## CaMg4Au5 [P4/mmm]
r2SCAN results
ε_1 at 633 nm: -20
imaginary permittivity ε″ at 633 nm: 15

## Al2Mg7Ca3 [R-3m]
r2SCAN results
ε_1 at 633 nm: -14
imaginary permittivity ε″ at 633 nm: 15